DFT results

pristine Ta(110), ordered monolayer of the carboxylic acid C19H38O2 (R-COOH → RCOO* + ½ H2, R = octadecyl), coverage 5.21 molecules nm⁻², 2 per surface cell by rev-vdW-DF2 (remark: this kind of calculation missed its lab check; such tilts were far too large; a carboxylate has bent over, and binds through its carbon too) -> tail tilt ⟨θ⟩ from the surface normal 27 °
amorphous InGaZnO4 (cooled at 3 K/ps), O atom (bonded to 2 In, 1 Ga and 1 Zn at 1.90 to 2.25 Å), defect-free, quenched sample 7 by LAK on r2SCAN geometries (remark: such values missed their lab check; a learned potential made the glass) -> ¹⁷O quadrupolar coupling constant C_Q 4.09 MHz